{"formula": "GeSi3O8", "sg": "Fmm2", "case": "at 12 GPa", "xc": "DFT (r2SCAN)", "lattice constant a [Å]": 5.279, "lattice constant b [Å]": 12.32, "lattice constant c [Å]": 12.38, "density [g/cm³]": 2.349, "mean distance to the nearest neighbour [Å]": 1.576, "shortest distance from Si to its first shell of neighbours [Å]": 1.556}
{"formula": "Sr2Y2Ni4O11", "sg": "Cmmm", "xc": "PBE+U", "lattice constant a [Å]": 7.767, "lattice constant b [Å]": 15.14, "lattice constant c [Å]": 3.771}
{"formula": "RuCoNiSi6", "sg": "P3m1", "xc": "DFT-PBEsol", "lattice constant a [Å]": 3.804, "lattice constant c [Å]": 9.599, "density [g/cm³]": 5.346, "mean distance to the nearest neighbour [Å]": 2.312, "shortest distance from Si to its first shell of neighbours [Å]": 2.257, "longest distance from Si to its first shell of neighbours [Å]": 2.948}
{"formula": "Sr4ZrTi3O12", "sg": "Pmmm", "xc": "DFT (r2SCAN)", "lattice constant a [Å]": 3.993, "lattice constant b [Å]": 5.609, "lattice constant c [Å]": 11.22, "density [g/cm³]": 5.135, "mean distance to the nearest neighbour [Å]": 2.112, "shortest distance from Zr to its first shell of neighbours [Å]": 1.997}
{"formula": "Bi2RuFeO6", "sg": "R3", "xc": "DFT-PBEsol", "lattice constant a [Å]": 5.618, "lattice constant c [Å]": 13.29, "density [g/cm³]": 9.200, "mean distance to the nearest neighbour [Å]": 2.069}
{"formula": "ZrTa3Nb4N8", "sg": "P3m1", "xc": "DFT (r2SCAN)", "lattice constant a [Å]": 2.984, "lattice constant c [Å]": 22.40, "density [g/cm³]": 10.74, "mean distance to the nearest neighbour [Å]": 2.207, "shortest distance from Nb to its first shell of neighbours [Å]": 2.177, "longest distance from Nb to its first shell of neighbours [Å]": 2.232}
{"formula": "In5P4As", "sg": "I-4", "xc": "DFT-PBE", "lattice constant a [Å]": 9.471, "lattice constant c [Å]": 5.991, "density [g/cm³]": 4.777, "mean distance to the nearest neighbour [Å]": 2.584, "shortest distance from In to its first shell of neighbours [Å]": 2.576, "longest distance from In to its first shell of neighbours [Å]": 2.655}
{"formula": "In3GaP3As", "sg": "Pmm2", "xc": "DFT-PBEsol", "lattice constant a [Å]": 4.104, "lattice constant b [Å]": 8.240, "lattice constant c [Å]": 5.810, "density [g/cm³]": 4.918, "mean distance to the nearest neighbour [Å]": 2.472, "shortest distance from In to its first shell of neighbours [Å]": 2.537}
{"formula": "Hg3ZnTe4", "sg": "P-4m2", "xc": "DFT (LDA)", "lattice constant a [Å]": 4.477, "lattice constant c [Å]": 12.73, "density [g/cm³]": 7.662, "mean distance to the nearest neighbour [Å]": 2.728, "shortest distance from Zn to its first shell of neighbours [Å]": 2.636, "longest distance from Zn to its first shell of neighbours [Å]": 2.636}
{"formula": "CoNiAl2", "sg": "P2/m", "xc": "DFT-PBE", "lattice constant a [Å]": 6.455, "lattice constant b [Å]": 2.852, "lattice constant c [Å]": 8.163, "density [g/cm³]": 6.004, "mean distance to the nearest neighbour [Å]": 2.476, "β of the conventional cell [°]": 108.7}
{"formula": "CuSnO2", "sg": "P4mm", "xc": "rVV10", "lattice constant a [Å]": 3.865, "density [g/cm³]": 5.506, "mean distance to the nearest neighbour [Å]": 2.046}
{"formula": "CdHgSTe", "sg": "P3m1", "xc": "DFT-PBEsol", "lattice constant a [Å]": 4.373, "lattice constant c [Å]": 7.171, "density [g/cm³]": 6.609, "mean distance to the nearest neighbour [Å]": 2.605, "shortest distance from S to its first shell of neighbours [Å]": 2.516, "longest distance from S to its first shell of neighbours [Å]": 2.628}
{"formula": "Ti4AlC2Sb", "sg": "P-6m2", "xc": "DFT-PBEsol", "lattice constant a [Å]": 3.118, "lattice constant c [Å]": 13.41, "density [g/cm³]": 5.357, "mean distance to the nearest neighbour [Å]": 2.305}
{"formula": "LaPd2As2", "sg": "I4/mmm", "case": "(001) in-plane biaxial strain of +2%", "xc": "DFT (LDA)", "lattice constant a [Å]": 4.331, "lattice constant c [Å]": 10.04, "density [g/cm³]": 8.842, "mean distance to the nearest neighbour [Å]": 2.657, "shortest distance from La to its first shell of neighbours [Å]": 3.304, "longest distance from La to its first shell of neighbours [Å]": 3.316}
{"formula": "TaMnSb", "sg": "Pnma", "xc": "DFT-PBE", "lattice constant a [Å]": 6.473, "lattice constant b [Å]": 4.220, "lattice constant c [Å]": 7.543}
{"formula": "FeCoF4", "sg": "Cmmm", "case": "-1.6% uniaxial strain along [010]", "xc": "DFT-PBE", "remark": "doubtful", "lattice constant a [Å]": 6.680, "lattice constant c [Å]": 3.277, "mean distance to the nearest neighbour [Å]": 2.013, "shortest distance from Fe to its first shell of neighbours [Å]": 2.010, "longest distance from Fe to its first shell of neighbours [Å]": 2.107}